formula  symmetry  case  theory  density of states within about 0.4 eV of the Fermi level [states/eV per atom]
Ti5C4N  R-3m, no. 166  phosphorus-for-nitrogen substitution, 1 in 4  r2SCAN  0.212
intermetallic Ba2Pd4Sn3Bi  P-4m2, no. 115  -  PBEsol  0.528
Zr2N2Te  P6_3/mmc, no. 194  -  OFR2  0.102
ordered Mg0.75Zn0.25Cu2  Cm, no. 8  neutral zinc on the copper site (site 2 of 6), 36-atom cell  r2SCAN+D3(BJ)  0.360
intermetallic Pt7Sn  Fm-3m, no. 225  indium-for-tin substitution, 1 in 4  HSE06  0.776
titanium germanide Ti3Ge  Pm-3n, no. 223  neutral missing titanium atom, 32-atom cell  HSE06  0.933
Hf4Ti3C3N4  R3m, no. 160  boron-for-carbon substitution (site 3 of 3), 16.7% B  rMS-RPBEl  0.300
intermetallic La3Ag3In  P-1, no. 2  -  r2SCAN+SOC  0.992